[transition-state theory on r²SCAN+rVV10] Si0.5Ge0.5(100)-(2×1):H (1 H per dimer atom), tetrakis(dimethylamido)hafnium adsorbed, in-plane cell area 1.22 nm² (remark: not checked against measurements; one random arrangement of the alloy): common logarithm of k_des in s⁻¹ for the molecularly adsorbed species leaving intact at 150 °C = 11.9